formula; space group; case; theory; bulk modulus [GPa]
NiSiP2; #115; -; DFT (r2SCAN); 118
delta′-Ti2N; I41/amd; -; DFT (r2SCAN); 193
Hf2GeO6; #15; -; DFT (r2SCAN); 214
Hg5O3Br; #2; -; r2SCAN+rVV10; 31
titanium vanadium sulfide TiVS2; #164; no spin; DFT (r2SCAN); 156
sodium yttrium selenide NaYSe2; #166; -; DFT (r2SCAN); 42
Mg-In-Ga-Sn compound Mg2In4GaSn; #123; -; DFT-PBE; 40
lanthanum rhodium telluride LaRhTe; #216; -; DFT (r2SCAN); 92